## L21 MgNi$_2$Sb
r²SCAN results
plasma energy: 5.7 eV
root mean square Fermi speed: 0.67 ×10⁶ m/s
states of both spins at Fermi level: 0.40 per eV per atom
electron phonon coupling lambda: 0.57
transport electron phonon coupling: 0.65
phonon energy below which half of the transport coupling lies: 8.7 meV

## Mg$_2$AgAu$_4$Zn in P4/mmm
r²SCAN results
plasma energy: 8.1 eV
root mean square Fermi speed: 1.30 ×10⁶ m/s
coupling weighted logarithmic mean phonon energy: 7.8 meV
coupling weighted root mean square phonon energy: 12 meV
lambda times mean square phonon energy: 54 meV²
phonon energy below which half of lambda lies: 7.0 meV